hexagonal AlN (P63mc) with Ge substituting for 2.78% of the Al atoms (1.3×10²¹ cm⁻³), neutral dopants arranged periodically, fixed undoped r2SCAN cell, without spin-orbit interaction by TASK on r2SCAN geometries (remark: not checked against measurements) -> mean energy of the majority-spin Ge p level in the conduction band (above the valence band edge) 6.42 eV, bottom of the majority-spin Ge p level in the conduction band (above the valence band edge) 6.18 eV, top of the majority-spin Ge p level in the conduction band (above the valence band edge) 7.02 eV, filling of the majority-spin Ge p level in the conduction band 0.0 %, share on Ge of the majority-spin Ge p level in the conduction band 33 %